HISS predicts that a substitutional nitrogen impurity (N_O) in low-density (4.75 g cm⁻³) amorphous InGaZnO4 (first shell of the O site before the defect is introduced: Zn at 2.06 Å, In at 2.07 and 2.09 Å) (remark: a learned potential made the glass; not checked against measurements, and a related check on crystals missed; one site in one model) has an E_CBM - E(1−/1+) of 1.22 eV and an E(1−/1+) - E_VBM of 1.83 eV.